At the r2SCAN+rVV10 level, a Co atom (bonded to 5 C, and to 2 Al and 2 Ru of the surface) of intact adsorbed CoCp2 on bare RuAl(110) (coverage 1.00 per nm²) (remark: partly dissociated, with a bond stretched by over 18%; may be in another magnetic state; at best metastable, as a reacted form is lower) shows a smallest bonded Co–C distance of 1.97 Å, a length of the longest cobalt–carbon bond of 2.21 Å, a distance from Co to the nearest surface Al atom of 2.42 Å, a longest adsorbate–surface Co–Al bond of 2.49 Å, a distance from Co to the nearest surface Ru atom of 2.66 Å and a longest adsorbate–surface Co–Ru bond of 2.68 Å.